Simulation summary

crystal & symmetry & system & method & result & experiment \\
\hline
hexagonal MoN & P6₃/mmc & - & DFT-PBE & density of states within about 0.2 eV of the Fermi level 0.403 states/eV per atom; energy relative to the P63mc structure 13.08 meV/atom & - \\
tetragonal Pb₂RbI₅ & I4/mcm & pressure: 2 GPa & DFT-PBEsol & lattice constant a 8.673 Å; lattice constant c 14.67 Å; density 6.826 g/cm³; mean distance to the nearest neighbour 3.220 Å; shortest distance from I to its first shell of neighbours 3.140 Å; longest distance from I to its first shell of neighbours 3.275 Å & - \\
PtNiCu2 & R3m & - & LAK & net moment 0.2 μB per atom & - \\
trigonal ordered In₀.₇₅Ga₀.₂₅Se₀.₇₅S₀.₂₅ & P3m1 & biaxially strained by +1.5% in the (0001) plane & DFT (LDA) & energy relative to the unstrained cell 3.123 meV/atom; mean in-plane stress, positive in tension 1.145 GPa & - \\
hexagonal H₄NF & P6₃mc & biaxially strained by -0.5% in the (0001) plane & DFT (LDA) & static permittivity 4 & - \\
trigonal ordered W₀.₃₇₅Mo₀.₆₂₅N & P3̄m1 & biaxially strained by -1% in the (0001) plane & DFT (r2SCAN) & density of states within about 0.4 eV of the Fermi level 0.349 states/eV per atom; energy relative to the unstrained cell 5.260 meV/atom; mean in-plane stress, positive in tension -8.068 GPa & - \\
cassiterite (SnO₂) & - & - & DFT-PBE & energy of formation -1.6 eV per atom & formation enthalpy = -581 kJ/mol (tetragonal, 293 K) \\
trigonal Mg₃SeTe₂ & P3m1 & biaxially strained by -1% in the (0001) plane & DFT-PBEsol & volume 30 Å³ per atom & - \\
quaternary Heusler CoFeMnSi & - & - & MACE-MPA-0 (machine-learned potential) & energy of formation -0.3 eV per atom & - \\
chalcopyrite GaCuTe₂ & - & - & DFT-PBE & volume 28 Å³ per atom & - \\
tetragonal NbHfSr₂O₆ & P4/mmm & +2.25% uniaxial deformation along [110], cell otherwise fixed & DFT (LDA) & calculated band gap 0.0 eV & - \\
GeTa4C4Sn & P3m1 & +1.12% shear strain between [11-20] and [1-100] & DFT-PBEsol & mean distance to the nearest neighbour 2.135 Å; shortest distance from Ge to its first shell of neighbours 2.664 Å; longest distance from Ge to its first shell of neighbours 2.758 Å & - \\